Computed values

At the HISS level, the (110) surface of Mg3Zn2In in P4/mmm (6.9 Å film) (remark: doubtful: it includes the strain energy of another functional's geometry) shows an E_surf of 0.73 J/m².
According to HSE06, tetragonal MgSc₃Ir₂(110) surface in P4/mmm (8.8 Å thin film) (remark: doubtful: it includes the strain energy of another functional's geometry) has an E_surf of 1.56 J/m².
At the SevenNet-0 (machine-learned potential) level, monoclinic TaNb₆Mo₂(100) surface in C2/m (4.9 Å thin film) shows an E_surf of 2.75 J/m².
At the r²SCAN+rVV10 level, orthorhombic Mn₃P(001) surface in Cmcm (5.2 Å thin film) (remark: not the ground state; doubtful: it includes the strain energy of another functional's geometry) shows an E_surf of 1.47 J/m².
At the r2SCAN level, hexagonal Pd₃Au₃Ag(101̄0) surface in P6₃/m (12.9 Å thin film) shows an E_surf of 1.32 J/m².
At the r2SCAN level, trigonal LiLaAg₂P₂(101̄0) surface in P3̄m1 (14.8 Å thin film) (remark: doubtful: it includes the strain energy of another functional's geometry) shows an E_surf of 1.21 J/m².
According to PBEsol, the (110) surface of PtHg in P4/mmm (16.8 Å film) has an E_surf of 1.12 J/m².
According to LDA, tetragonal Fe₂GeSi(110) surface in P4/mmm (7.9 Å thin film) (remark: doubtful: it includes the strain energy of another functional's geometry) has an E_surf of 1.78 J/m².